First-principles data

crystal & symmetry & case & method & surface energy [J m⁻²] \\
\hline
Ti3CN2 & P4/nmm & (100) surface, 4.5 Å film & r²SCAN & 3.43 \\